Calculated properties

compound; space group; system; method; remark; result
Ge (Fd-3m) with Si on 1.56% of the Ge sites (6.8×10²⁰ cm⁻³); -; periodic array of neutral dopants, at the undoped r2SCAN lattice, no spin-orbit coupling, conduction band edge taken at L; r²SCAN; not checked against measurements; "valence-band shift ΔE_v relative to the undoped crystal, aligned at the host cores -0.010 eV; unfolded spectral weight of the valence band maximum 100 %; proportion of the VBM wavefunction residing on Si 0.9 %; dopant-induced CB edge shift (host-core reference) 0.003 eV; unfolded weight at the conduction band edge E_c 100 %; Si-projected weight of the conduction-band edge 1.5 %"
reaction HiPr-amd* → iPr-amd* + H* on Al/Co-terminated CoAl(110); -; HiPr-amd: N,N'-diisopropylacetamidine, iPr-amd: N,N'-diisopropylacetamidinate; optB88-vdW//rev-vdW-DF2; the same calculation in rev-vdW-DF2 missed its lab check; E_TS relative to the gas-phase reactant -0.97 eV
surface reaction Ti(NH2)(HF)F2_ads → Ti(NH2)F2_ads + HF_ads at the N/Ti-terminated (100) surface of TiN; -; -; rev-vdW-DF2; "this method missed its lab check; freeing the products takes more than this barrier; a reactant or product has no intact minimum"; E_TS − E_IS, with the adsorbed reactant as initial state 0.30 eV
step from cyclo[CH(O)CHCHCHCHCH]* and O* (initial state) to cyclo[CCH(O)CHCHCHCH]* and OH* (final state) on the Mo(111) facet; -; -; harmonic transition-state theory on optB88-vdW//rev-vdW-DF2; the same calculation in rev-vdW-DF2 missed its lab check on barriers; "log10 of the forward rate constant in s⁻¹ at 200 °C, per site at unit coverages -1.5; log10 of the forward rate constant in s⁻¹ at 300 °C, per site at unit coverages 1.1; log10 of the forward rate constant in s⁻¹ at 400 °C, per site at unit coverages 3.0; base-10 logarithm of the per-site reverse rate constant in s⁻¹ at 300 °C and unit coverages 4.2"
Pt2ScSi; Cmcm; r2SCAN-relaxed structure, a < c < b; LAK + Boltzmann transport with a constant relaxation time; "the same calculation in r2SCAN missed its lab check on Hall coefficients for a constant mean free path; a component's sign depends on the scattering that is assumed; so anisotropic that a polycrystal's value can lie far from the mean"; "ordinary Hall coefficient R_0 at 295 K in a weak field parallel to a (negative for electron-like carriers) -2.58 ×10⁻¹⁰ m³/C; initial slope dρ_H/dB of the ordinary Hall resistivity for B ∥ b at 295 K (negative if electron-like) 2.33 ×10⁻¹⁰ m³/C; low-field ordinary R_H (295 K, H ∥ c) 2.34 ×10⁻¹⁰ m³/C; ordinary ⟨R_H⟩ (295 K, B → 0, orientation average) 0.697 ×10⁻¹⁰ m³/C"
tetragonal (P42/nmc) ZrO2 with Ge on 6.25% of the cation sites; -; clamped to the polar phase's (001) plane at -3% biaxial strain, in its own lowest orientation, one quasi-random Zr30Ge2O64 cell; r2SCAN+rVV10; -; "Ge effective coordination number 4.0; average length of bonds to Ge 1.782 Å; Zr effective coordination number 6.4; average length of bonds to Zr 2.128 Å; O effective coordination number 3.0; average length of bonds to O 2.092 Å"
amorphous SiO2 surface bearing 4.1 OH groups per nm²; -; "reaction Ru(tmm)(CO)3 → Ru(tmm)(CO)2* + CO (Ru(tmm)(CO)3 = tricarbonyl(trimethylenemethane)ruthenium) at a full inhibitor layer of HCOOH (bound by HCOOH + OH* → CHO2* + H2O; 4.1 per nm²), less one molecule per cell,, 1.45 nm² of surface per supercell"; r2SCAN+rVV10; "one patch of a glass that a learned potential made; the slab has a lower form"; "Ru–O distance between the reacting atoms in the transition state 2.75 Å; Ru–C distance between the reacting atoms in the transition state 2.95 Å"
MgO; Fm-3m; interstitial As, in the lowest form on its migration path; GGA-PBEsol; not checked against measurements; "relaxation volume in charge state -1 with the Fermi level at the valence band maximum 40.2 Å^3; charge-state -1 relaxation volume, Fermi level pinned to the conduction band edge 30.4 Å^3"